Computed values

(100)-oriented Co2NiSi6 surface (space group I4/mmm, tetragonal), 7.6-Å-thick slab by PBE → density of states within about 0.2 eV of the Fermi level 0.538 states/eV per atom